DFT results

* Am2CrO7Sb (Imma): r2SCAN+U Sb 5s orbital occupancy per atom 0.7, band center ε_5s − E_VBM of occupied Sb states -10.23 eV, Sb 5p orbital occupancy per atom 1.1, band center ε_5p − E_VBM of occupied Sb states -7.10 eV, O 2p orbital occupancy per atom 4.9, band center ε_2p − E_VBM of occupied O states -4.71 eV
* Hf2MgZn3 (P4/mmm): DFT-r2SCAN Hf 5d orbital occupancy per atom 3.6, DOS-weighted average of E − EF over occupied Hf 5d states -1.81 eV, Zn 3d orbital occupancy per atom 9.9, DOS-weighted average of E − EF over occupied Zn 3d states -7.37 eV
* Ba8Sb5I (I-4): r2SCAN+rVV10 I 5p orbital occupancy per atom 5.7, band center ε_5p − E_VBM of occupied I states -4.35 eV
* PtY (Cmcm): DFT-r2SCAN Y 4d orbital occupancy per atom 2.0, DOS-weighted average of E − EF over occupied Y 4d states -2.74 eV, Pt 5d orbital occupancy per atom 9.0, DOS-weighted average of E − EF over occupied Pt 5d states -3.41 eV
* Ga2Yb (P63/mmc): DFT-r2SCAN Yb 5d orbital occupancy per atom 1.9, DOS-weighted average of E − EF over occupied Yb 5d states -3.82 eV, Yb 4f orbital occupancy per atom 13.7, DOS-weighted average of E − EF over occupied Yb 4f states -0.33 eV, Ga 4s orbital occupancy per atom 0.9, DOS-weighted average of E − EF over occupied Ga 4s states -7.01 eV
* CaFe3Si2 (P6/mmm): DFT-r2SCAN Fe 3d orbital occupancy per atom 6.9, DOS-weighted average of E − EF over occupied Fe 3d states -2.44 eV, Si 3p orbital occupancy per atom 3.3, DOS-weighted average of E − EF over occupied Si 3p states -3.63 eV
* InNb (P21/m): DFT-r2SCAN Nb 4d orbital occupancy per atom 4.3, DOS-weighted average of E − EF over occupied Nb 4d states -1.79 eV, In 5s orbital occupancy per atom 1.0, DOS-weighted average of E − EF over occupied In 5s states -6.61 eV, In 5p orbital occupancy per atom 2.1, DOS-weighted average of E − EF over occupied In 5p states -3.46 eV
* BiVSe2 (C2): DFT-r2SCAN Se 4p orbital occupancy per atom 4.6, DOS-weighted average of E − EF over occupied Se 4p states -3.28 eV
* Rb4Np3PuSe8 (R-3m): r2SCAN+rVV10 Rb 4p orbital occupancy per atom 6.0, band center ε_4p − E_VBM of occupied Rb states -11.82 eV, Np 6d orbital occupancy per atom 1.9, Np 5f orbital occupancy per atom 4.2, band center ε_5f − E_VBM of occupied Np states -0.71 eV, Pu 6d orbital occupancy per atom 2.0
* Na2NpO4 (Pbam): r2SCAN+U Np 6d orbital occupancy per atom 1.7, band center ε_6d − E_VBM of occupied Np states -3.47 eV, Np 5f orbital occupancy per atom 3.6, band center ε_5f − E_VBM of occupied Np states -1.58 eV, O 2p orbital occupancy per atom 4.6, band center ε_2p − E_VBM of occupied O states -2.37 eV
* NpO8Te2Tl2 (P-1): r2SCAN+U O 2p orbital occupancy per atom 4.7, band center ε_2p − E_VBM of occupied O states -2.62 eV
* Au2Ge4Y3 (C2/m): DFT-r2SCAN Y 4d orbital occupancy per atom 2.1, DOS-weighted average of E − EF over occupied Y 4d states -2.74 eV, Au 5d orbital occupancy per atom 9.5, DOS-weighted average of E − EF over occupied Au 5d states -5.71 eV, Ge 4s orbital occupancy per atom 1.4, DOS-weighted average of E − EF over occupied Ge 4s states -9.30 eV
* Au4CaLa (I-4m2): DFT-r2SCAN La 5d orbital occupancy per atom 2.2, DOS-weighted average of E − EF over occupied La 5d states -2.91 eV, La 4f orbital occupancy per atom 0.2, DOS-weighted average of E − EF over occupied La 4f states -2.78 eV, Au 5d orbital occupancy per atom 9.7, DOS-weighted average of E − EF over occupied Au 5d states -4.67 eV
* NiPdRh2Sc4 (R-3m): DFT-r2SCAN Pd 4d orbital occupancy per atom 9.3, DOS-weighted average of E − EF over occupied Pd 4d states -3.91 eV
* Pd2RuTe2 (Ibam): DFT-r2SCAN Pd 4d orbital occupancy per atom 9.3, DOS-weighted average of E − EF over occupied Pd 4d states -2.79 eV, Ru 4d orbital occupancy per atom 7.4, DOS-weighted average of E − EF over occupied Ru 4d states -2.46 eV, Te 5s orbital occupancy per atom 1.7, DOS-weighted average of E − EF over occupied Te 5s states -12.22 eV
* Cs2RbH3 (I4/mmm): r2SCAN+rVV10 Cs 5p orbital occupancy per atom 6.0, band center ε_5p − E_VBM of occupied Cs states -8.37 eV, Rb 4p orbital occupancy per atom 6.0, band center ε_4p − E_VBM of occupied Rb states -10.87 eV, H 1s orbital occupancy per atom 1.6, band center ε_1s − E_VBM of occupied H states -0.66 eV
* AuFr2I5 (I4mm): r2SCAN+rVV10 Au 5d orbital occupancy per atom 9.4, band center ε_5d − E_VBM of occupied Au states -4.03 eV, I 5p orbital occupancy per atom 5.4, band center ε_5p − E_VBM of occupied I states -1.66 eV
* Pd12Sn3Ta (P4/mmm): DFT-r2SCAN Ta 5d orbital occupancy per atom 3.6, DOS-weighted average of E − EF over occupied Ta 5d states -3.87 eV, Pd 4d orbital occupancy per atom 9.3, DOS-weighted average of E − EF over occupied Pd 4d states -3.37 eV, Sn 5s orbital occupancy per atom 1.4, DOS-weighted average of E − EF over occupied Sn 5s states -7.99 eV
* Y3Zn3Ga8 (Immm): DFT-r2SCAN Ga 4p orbital occupancy per atom 2.4, DOS-weighted average of E − EF over occupied Ga 4p states -3.83 eV
* CInMnSc2 (P4/mmm): DFT-r2SCAN Sc 3d orbital occupancy per atom 1.8, DOS-weighted average of E − EF over occupied Sc 3d states -2.17 eV, Mn 3d orbital occupancy per atom 5.5, DOS-weighted average of E − EF over occupied Mn 3d states -3.12 eV, In 5s orbital occupancy per atom 1.3, DOS-weighted average of E − EF over occupied In 5s states -6.05 eV
* Tl2PbCrCl6 (P-1): r2SCAN+U+rVV10 Cr 3d orbital occupancy per atom 4.6, band center ε_3d − E_VBM of occupied Cr states -2.06 eV, Cl 3p orbital occupancy per atom 5.5, band center ε_3p − E_VBM of occupied Cl states -3.61 eV
* Ge3Pd4SnSr2 (P-4m2): DFT-r2SCAN Pd 4d orbital occupancy per atom 9.3, DOS-weighted average of E − EF over occupied Pd 4d states -3.44 eV, Sn 5s orbital occupancy per atom 1.5, DOS-weighted average of E − EF over occupied Sn 5s states -7.47 eV, Sn 5p orbital occupancy per atom 2.8, DOS-weighted average of E − EF over occupied Sn 5p states -3.01 eV
* BaBr3Tl (Cmcm): r2SCAN+rVV10 Tl 6s orbital occupancy per atom 2.0, band center ε_6s − E_VBM of occupied Tl states -3.14 eV, Tl 6p orbital occupancy per atom 0.8, Ba 5p orbital occupancy per atom 6.0, band center ε_5p − E_VBM of occupied Ba states -11.21 eV, Br 4p orbital occupancy per atom 5.6
* C8H8Cl2CuN4O8 (C2/c): r2SCAN+rVV10 N 2p orbital occupancy per atom 3.4, band center ε_2p − E_VBM of occupied N states -5.16 eV, H 1s orbital occupancy per atom 0.6, band center ε_1s − E_VBM of occupied H states -6.19 eV, Cl 3p orbital occupancy per atom 1.4, band center ε_3p − E_VBM of occupied Cl states -7.80 eV